First-principles data

Compound, Symmetry, Functional, Real part of the relative permittivity at 633 nm, Imaginary part of the dielectric function at 633 nm
NiRu2Ga3, P4/mmm, DFT (r2SCAN), 4.0, 13
cubic NTa3Zn3, Fd-3m, DFT (r2SCAN), 3.9, 17
hexagonal CPdTi2, P63/mmc, DFT (r2SCAN), 4.6, 14
trigonal GaSb6Ti10, P-31m, DFT (r2SCAN), 0.16, 17
monoclinic F5Tl2, C2/c, DFT (r2SCAN), 0.21, 0.21
Mg3Pd2Ga7, R-3m, DFT (r2SCAN), -16, 24
orthorhombic Ga2Sn4Sr, Cmmm, DFT (r2SCAN), -13, 30
rhombohedral Ni3PdZn4, R-3m, DFT (r2SCAN), -5.9, 13
trigonal CNSnZr3, P-3m1, DFT (r2SCAN), -1.8, 23
hexagonal Al3Ca3Ge2Ni, P-62m, DFT (r2SCAN), 8.0, 27
tetragonal BaRhSn, P4/nmm, DFT (r2SCAN), -3.5, 12
tetragonal Ni3RhSb4Sr2, P-4m2, DFT (r2SCAN), -2.6, 11
orthorhombic HfIrNiRh, Pmmm, DFT (r2SCAN), 9.3, 17
orthorhombic ScY3Zn2, Pmc21, DFT (r2SCAN), -2.2, 17
orthorhombic Ag2Al3Y3, Cmcm, DFT (r2SCAN), -4.8, 13
orthorhombic CaGaPtSn, Cmc21, DFT (r2SCAN), -1.4, 16